First-principles data

crystal  system  theory  remark  result
hydroxylated monoclinic HfO2(-111) surface (2.3 terminal OH/nm², 2.3 bridging OH/nm²)  C atom (in C16H40N4Ta; bonded to 3 H and C; one of 9 alike) of reacted Ta(NtBu)(NEt2)3 (turned into C16H40N4Ta (with H from the slab, on O)), adsorbed at an areal density of 0.57/nm²  PBEsol ΔSCF on r²SCAN+rVV10 geometries  not checked against measurements; other products may be lower  core-level C 1s binding-energy shift (relative to C bonded to 3 H and C in gaseous Ta(NtBu)(NEt2)3, a mean over 9 such atoms) -0.12 eV
hydroxylated α-cristobalite SiO2(101) (single silanols, 4.9 OH/nm²)  band of the Si-O stretch of OH bonded to Si (2 modes per cell) at the reacting site after the step Hf-O-H* + InMe3 → Hf-O-InMe2* + CH4 (earlier: HfCl4 binds at O-H and loses Cl as HCl, then H2O replaces the grafted group's Cl with OH, releasing HCl (three times)), simulation cell of 1.6 nm²  rev-vdW-DF2  the product may have lower forms  average length of the bonds undergoing the stretching vibration 1.628 Å